Measurements on unstrained BN (h-BN, P63/mmc) find a band gap of 6.1 eV. Within GFN1-xTB (tight binding), h-boron nitride (space group P6_3/mmc) (-3% biaxial strain in the (0001) plane) is found to have a calculated energy gap of 3.62 eV.